We ran DFT-PBEsol on La3TiAl2O9 (P-3m1) (-1.5% biaxial strain in the (11-20) plane) and found that its total magnetic moment per atom is 0.06 μB per atom.
When CoNi₂Ge (P4/mmm) (at the lattice parameters of CoNi₂Sn) is calculated with DFT-PBEsol, the total magnetic moment per atom is 0.29 μB per atom.
We ran DFT-PBEsol on Hf₂MnSe₄ (C2/m) and found that its total magnetic moment per atom is 0.55 μB per atom.
When TaCo₅Zn₄ (P4/mmm) is calculated with DFT-r2SCAN, the total magnetic moment per atom is 0.64 μB per atom.
When CrVZrN₃ (P3m1) (-0.75% (0001) biaxial strain) is calculated with DFT (LDA), the total magnetic moment per atom is 0.32 μB per atom.
When TiPt2CoGe2 (P-6m2) (at 6 GPa) is calculated with DFT-r2SCAN, the total magnetic moment per atom is 0.35 μB per atom.
When LaMnSbO₆ (P312) (under 6 GPa) is calculated with PBEsol+SOC, the total magnetic moment per atom is 0.33 μB per atom.
When Mn₂Cr₃GaS₈ (R3̄m) is calculated with HISS (remark: not the ground state), the total magnetic moment per atom is 1.36 μB per atom.